Computed values

Crystal	Space group	Case	Method	Remark	Result
defect zinc-blende Si3P4	-	conduction electrons	HSE06+SOC	-	maximum power factor divided by relaxation time at 300 K 9.2 ×10¹⁰ W/(m K² s); maximum power factor divided by relaxation time at 600 K 29 ×10¹⁰ W/(m K² s); maximum power factor divided by relaxation time at 900 K 62 ×10¹⁰ W/(m K² s)
AsPO4	Pnma	P 2p3/2 core level	hybrid DFT (HSE06)	-	binding energy with respect to the top of the valence band 130.38 eV
ilmenite silver antimonate	-	p-type transport	r2SCAN+SOC	The undoped crystal's own electrons and holes change the coefficient by 10 μV/K or more up to 10¹⁹ per cm³ at 600 K and up to 10²⁰ at 900 K, and the second set's often at heavier doping and lower temperature too. Those values, of which some even have their sign reversed, hang on the gap, and on giving electrons and holes the same relaxation time. r2SCAN usually makes a gap too narrow. HSE06 gives these bands a gap of 1.79 eV	Seebeck coefficient at 600 K and a carrier concentration of 1e+18 cm⁻³ 71 μV K⁻¹; Seebeck coefficient at 600 K and a carrier concentration of 1e+19 cm⁻³ 605 μV K⁻¹; Seebeck coefficient at 600 K and a carrier concentration of 1e+20 cm⁻³ 425 μV K⁻¹; Seebeck coefficient at 600 K and a carrier concentration of 1e+21 cm⁻³ 226 μV K⁻¹
BaCu2P4	Fddd	-	r2SCAN+SOC	The undoped crystal's own electrons and holes change the coefficient by 10 μV/K or more up to 10²¹ per cm³ at 300 K, up to 10²¹ at 600 K and up to 10²¹ at 900 K, and the second set's often at heavier doping and lower temperature too. Those values, of which some even have their sign reversed, hang on the overlap, and on giving electrons and holes the same relaxation time. r2SCAN can close a real gap. HSE06 gives these bands no gap	undoped electrical conductivity over relaxation time along the a axis at 300 K 37 ×10¹⁸ per Ω m s; undoped electrical conductivity over relaxation time along the a axis at 600 K 41 ×10¹⁸ per Ω m s; undoped electrical conductivity over relaxation time along the a axis at 900 K 46 ×10¹⁸ per Ω m s; b-axis electrical conductivity per relaxation time σ/τ of the undoped material at 300 K 49 ×10¹⁸ per Ω m s; b-axis electrical conductivity per relaxation time σ/τ of the undoped material at 600 K 52 ×10¹⁸ per Ω m s; b-axis electrical conductivity per relaxation time σ/τ of the undoped material at 900 K 56 ×10¹⁸ per Ω m s
TiSi2O6	C2/c	electrons	r2SCAN+SOC	The electrons are so heavy that they may hop rather than move in bands, which the calculation assumes	Seebeck coefficient at 900 K and a carrier concentration of 1e+18 cm⁻³ -859 μV K⁻¹; Seebeck coefficient at 900 K and a carrier concentration of 1e+19 cm⁻³ -661 μV K⁻¹; Seebeck coefficient at 900 K and a carrier concentration of 1e+20 cm⁻³ -462 μV K⁻¹; Seebeck coefficient at 900 K and a carrier concentration of 1e+21 cm⁻³ -264 μV K⁻¹
TiO2(B)	C2/m	at 300 K	DFT (r2SCAN)	-	a-axis lattice thermal conductivity of a single 100 nm grain 4.8 W/m·K; lattice thermal conductivity along the b axis within a single 100 nm grain 7.2 W/m·K; phonon thermal conductivity in the c direction inside one 100 nm grain 4.3 W/m·K
K6CdF8	Fm-3m	-	DFT (r2SCAN)	-	first moment of the normalized potassium partial phonon density of states 137 cm⁻¹; first moment of the normalized cadmium partial phonon density of states 132 cm⁻¹; first moment of the normalized fluorine partial phonon density of states 214 cm⁻¹
Cu2GaAlSe4	I-4	-	DFT (r2SCAN)	-	first moment of the normalized copper partial phonon density of states 118 cm⁻¹; first moment of the normalized gallium partial phonon density of states 174 cm⁻¹; first moment of the normalized aluminum partial phonon density of states 308 cm⁻¹; first moment of the normalized selenium partial phonon density of states 163 cm⁻¹
Bi3Se4	R-3m	Se 3d core level, reference: 2H-NbSe2, in space group 194	DFT (r2SCAN)	-	binding energy below the Fermi energy 54.15 eV; core-level shift (CLS) 1.05 eV; core-level shift in the initial-state approximation 1.25 eV; core-level shift due to final-state effects -0.20 eV
Sr2MnUO6	P2_1/c	T/K = 600	r2SCAN+U	-	phonon frequency at which cumulative κ_lat reaches 50% of the total 55 cm⁻¹; phonon frequency at which cumulative κ_lat reaches 90% of the total 462 cm⁻¹
strontium disulfide (SrS2)	I4/mcm	p-type transport	r2SCAN+SOC	-	Seebeck coefficient at 600 K and a carrier concentration of 1e+18 cm⁻³ 545 μV K⁻¹; Seebeck coefficient at 600 K and a carrier concentration of 1e+19 cm⁻³ 348 μV K⁻¹; Seebeck coefficient at 600 K and a carrier concentration of 1e+20 cm⁻³ 167 μV K⁻¹; Seebeck coefficient at 600 K and a carrier concentration of 1e+21 cm⁻³ 60 μV K⁻¹
Ca3AsN	Pnma	holes	r2SCAN+SOC	-	maximum PF/τ at 300 K with a Seebeck coefficient of at least 100 μV/K in magnitude 5.8 ×10¹⁰ W/(m K² s)
Fe5SiB2	I4/mcm	T/K = 600	DFT (r2SCAN)	-	median mean free path Λ of thermal energy carriers 22 nm; median vg of heat-carrying phonons 3.7 km/s; median phonon lifetime (heat-carrying modes) 6.1 ps
TiGeO4	I-4m2	-	DFT (r2SCAN)	-	longitudinal piezoelectric e constant maximised over direction 0.38 C/m2; maximum longitudinal piezoelectric coefficient d33* 2.0 pC/N; max. shear d coefficient 5.5 pC/N; absolute value of the hydrostatic piezoelectric modulus dh 0.0 pC/N; max. longitudinal piezo voltage constant g 13.5 mV m/N; (k_t²)_max 0.3 %
BaMgMo2O8	P-3m1	-	DFT (r2SCAN)	has imaginary modes	largest imaginary phonon frequency -45 cm⁻¹; ω_max 979 cm⁻¹
Ti6C2N	P42/mnm	-	DFT (r2SCAN)	-	TCR at 300 K 0.44 % per K; 77 K resistivity 2.0 uOhm cm; 300 K resistivity of a 8 nm line along the most conductive of the three axes 31 uOhm cm; current-weighted electron mean free path at 300 K 4.8 nm; Drude lifetime τD at T = 300 K 13 fs; electronic thermal conductivity LσT at 300 K (Wiedemann–Franz) 27 W/m·K
LaSiBO5	P31	-	DFT (r2SCAN)	signs depend on the cell's orientation	linear electrooptic coefficient r33 (ionic term) 0.37 pm/V; linear electrooptic coefficient r11 (ionic term) -0.16 pm/V; linear electrooptic coefficient r22 (ionic term) -0.25 pm/V; linear electrooptic coefficient r51 (ionic term) -0.15 pm/V; linear electrooptic coefficient r13 (ionic term) 0.25 pm/V; linear electrooptic coefficient r41 (ionic term) -0.08 pm/V
CuGaSeS	Cc	T/K = 600	DFT (r2SCAN)	-	median mean free path Λ of thermal energy carriers 68 nm; median vg of heat-carrying phonons 2.5 km/s; median phonon lifetime (heat-carrying modes) 27 ps
CaFeTeO6	P-31c	-	r2SCAN+U	Force constants that were fitted to randomly displaced supercells do give a clearly imaginary mode, which these waves may have missed	cv at 298 K 0.522 J/g·K
Mg2GeO4	Pnma	holes	r2SCAN+SOC	-	Seebeck coefficient at 600 K and a carrier concentration of 1e+18 cm⁻³ 757 μV K⁻¹; Seebeck coefficient at 600 K and a carrier concentration of 1e+19 cm⁻³ 559 μV K⁻¹; Seebeck coefficient at 600 K and a carrier concentration of 1e+20 cm⁻³ 362 μV K⁻¹; Seebeck coefficient at 600 K and a carrier concentration of 1e+21 cm⁻³ 176 μV K⁻¹
Ta2Ru3Sn2	R3m	-	DFT (r2SCAN)	-	Ta c-axis RMS displacement at 298 K 0.057 Å; 298 K rms displacement ⟨u_⊥c²⟩^(1/2) of tantalum atoms 0.056 Å; Ru c-axis RMS displacement at 298 K 0.055 Å; 298 K rms displacement ⟨u_⊥c²⟩^(1/2) of ruthenium atoms 0.054 Å; Sn c-axis RMS displacement at 298 K 0.062 Å; 298 K rms displacement ⟨u_⊥c²⟩^(1/2) of tin atoms 0.060 Å
hafnium oxide phosphate (Hf2O(PO4)2)	Cmce	-	DFT (r2SCAN)	-	first moment of the normalized hafnium partial phonon density of states 168 cm⁻¹; first moment of the normalized phosphorus partial phonon density of states 665 cm⁻¹; first moment of the normalized oxygen partial phonon density of states 509 cm⁻¹
LaAs3O9	C2221	-	DFT (r2SCAN)	has imaginary modes	largest imaginary phonon frequency -26 cm⁻¹; ω_max 1034 cm⁻¹; frequency of the highest longitudinal optical (LO) mode at the Γ point 1027 cm⁻¹
γ-LiAlSiO4	-	T/K = 600	DFT (r2SCAN)	-	cubic-to-harmonic force ratio in percent at classical thermal displacements 20; percentage of the inverse lifetime of heat-carrying phonons due to four-phonon collisions 16; percentage of lattice thermal conductivity from wave-like tunnelling 25